Calculated properties

Within r²SCAN+rVV10, a shorted capacitor of wurtzite Al0.75Y0.25N (0001) between N-ended TaN(111) electrodes (8 cation planes thick, ordered alloy with zigzag chains of the rarer cation, rock-salt TaN strained to fit the film, abrupt single-domain model, planes counted from the interface that the polarization points away from) (remark: not checked against measurements; the electrode is strained by up to 7.8%; an electrode reconstructed) is found to have a density of states at the Fermi level in cation plane 1 of 0.0026 per eV per cation, a density of states at the Fermi level in cation plane 2 of 0.00011 per eV per cation, a density of states at the Fermi level in cation plane 3 of 1.9e-05 per eV per cation, a density of states at the Fermi level in cation plane 4 of 3.5e-06 per eV per cation, a density of states at the Fermi level in cation plane 5 of 4.8e-06 per eV per cation and a density of states at the Fermi level in cation plane 6 of 8.6e-05 per eV per cation. Within DFT-LDA, an antiparallel bilayer of H-WTe2 on H-MoTe2 sliding from AbA BaB to AbA CbC stacking (sites lettered from the bottom, anions in capitals, strained to a common lattice) (remark: not checked against measurements; the LDA lacks long-range dispersion) is found to have an interlayer binding energy (in AbA BaB stacking) of 15.71 meV/Å². Within transition-state theory on rev-vdW-DF2//r²SCAN+rVV10, MoF6 adsorbed on AlN(0001) with 75% of the surface Al atoms bearing NH₂ and 25% bearing NH₃ (1.00 nm² cell) (remark: not checked against measurements; includes a surface proton's move; the polar slab has an unscreened field) is found to have a Arrhenius activation energy of molecular desorption (250 °C) of 1.05 eV, a log10 of the rate constant of molecular desorption in s⁻¹ (150 °C) of 6.8, a log10 of the rate constant of molecular desorption in s⁻¹ (250 °C) of 9.2, a log10 of the rate constant of molecular desorption in s⁻¹ (350 °C) of 10.8 and a log10 of the rate constant of molecular desorption in s⁻¹ (450 °C) of 12.0. Vacancy-assisted yttrium migration in NiSi (Pnma, orthorhombic) (on Ni's site, paired with a vacancy of Ni, axes b < a < c) was studied in PBEsol on r²SCAN geometries (remark: the same calculation in r2SCAN missed its lab check), where its activation energy of diffusion at a fixed vacancy concentration equals 0.47 eV. tin-doped ZrO₂, monoclinic P21/c polymorph, 25% cation-site doping (stress-free, one quasi-random Zr24Sn8O64 cell) was studied in r²SCAN+rVV10, where its mean static permittivity (at fixed strain) equals 19.9, its lowest principal static permittivity (at fixed strain) equals 15.4, its middle principal static permittivity (at fixed strain) equals 19.9 and its highest principal static permittivity (at fixed strain) equals 24.4. the gas-phase ion-pair formation e⁻ + WHCl2 → WCl2⁺ + H⁻ + e⁻ was studied in CCSD(T)//ωB97X-D3(BJ) (remark: not checked against measurements), where its thermochemical threshold energy at 0 K equals 10.21 eV. the gas-phase reaction IrO2 → Ir + O2 was studied in rev-vdW-DF2//PBE0-D3(BJ) (remark: the same calculation in ωB97M-V missed its lab check on main-group barriers; the saddle lies below the separated products), where its activation enthalpy at 298 K (one step) equals 447.2 kJ/mol. The reaction [C4H9O3P]H* + Hf(MeCp)2Me(OMe) → [C4H9O3P]Hf(MeCp)2(OMe)* + CH4 (Hf(MeCp)2Me(OMe) = methoxo(methyl)bis(methylcyclopentadienyl)hafnium) at a full inhibitor layer of butylphosphonic acid (bound by BuPO3H2 + OH* → PC4H10O3* + H2O; 3.4 per nm²) on a-SiO₂ slab with 4.1 surface OH per nm² (1.45 nm² cell, gas at 10 Pa) was studied in transition-state theory on rev-vdW-DF2//r²SCAN+rVV10 (remark: not checked against measurements; a spectator ligand has slipped on or left its metal; one patch of a glass that a learned potential made; the separated products may be too high; the slab has a lower form; with estimated vibrations), where its Arrhenius activation energy of desorption of the gaseous product (250 °C) equals 0.81 eV and its log10 of the rate constant of desorption of the gaseous product in s⁻¹ (250 °C) equals 6.8. a single Cu adatom on Cu(100) under 3% of biaxial tension was studied in r²SCAN+rVV10, where its distance to the nearest Cu atom (at the easiest hop's saddle) equals 2.28 Å, its height above the clean surface's outermost atom (at the easiest hop's saddle) equals 1.76 Å, its Bader charge (at the easiest hop's saddle) equals 0.00 e and its magnitude of its Hirshfeld spin moment (at the easiest hop's saddle) equals 0.00 μB. An O atom (bonded to 4 Zn; 2.00 Å from the defect) at interstitial H (charge +1; as a hydroxyl; nearest metals Zn at 2.3 Å, In at 2.5 Å, Zn at 2.6 Å, Ga at 2.6 Å and Zn at 2.8 Å) in a-InGaZnO₄ was studied in HSE06 on r²SCAN geometries (remark: such values missed their lab check; a learned potential made the glass; the sign means little, as η is near 1), where its quadrupole coupling C_Q of ¹⁷O equals -2.50 MHz. gaseous SiHClBr2⁻ (doublet, anion of: dibromochlorosilane) was studied in ωB97X-D3(BJ), where its zero-point energy equals 0.315 eV, its lowest harmonic wavenumber equals 81 cm-1 and its highest harmonic wavenumber equals 2193 cm-1. the 4-formula-unit perovskite SrTiO₃ cell containing 2 Ta in place of Ti and 1 vacant Sr site (lowest arrangement found, stress-free, space group C2, pseudocubic axes a ≤ b ≤ c) was studied in DFT-LDA (remark: not checked against measurements; omits the quantum motion that keeps real SrTiO3 non-polar; includes local shifts around the defects), where its mean polar displacement of Ti along a equals 0.000 Å, its mean polar displacement of Ti along b equals 0.000 Å and its mean polar displacement of Ti along c equals 0.027 Å.